formula, symmetry, method, result
B2 Co5 Ga1 Nb2, #127, r2SCAN, states at the Fermi level per eV per atom of its element (Nb 4d) 0.90; states at the Fermi level per eV per atom of its element (Co 3d) 0.56; states at the Fermi level per eV per atom of its element (Ga 4s) 0.024; states at the Fermi level per eV per atom of its element (Ga 4p) 0.11; states at the Fermi level per eV per atom of its element (B 2p) 0.21
C7H4N4O3Zn, P21/c, r²SCAN+rVV10, electron density of states mass 3.2 m_e; effective density of conduction states at 300 K 1.4e+20 per cm³; distance to the next conduction band 0.00 eV; hole mass 11 m_e; hole density of states mass 7.1 m_e; effective density of valence states at 300 K 4.8e+20 per cm³
Ni2 S1 Se1, #35, r2SCAN, states at the Fermi level per eV per atom of its element (Ni 3d) 1.21; states at the Fermi level per eV per atom of its element (Se 4p) 0.78; states at the Fermi level per eV per atom of its element (S 3p) 0.66
SrInSn2, P4/mmm, r2SCAN, interband ε2 (0.5 eV) 35; interband ε2 (0.75 eV) 24; interband ε2 (1 eV) 33; interband ε2 (1.25 eV) 20; interband ε2 (1.5 eV) 21; interband ε2 (2 eV) 28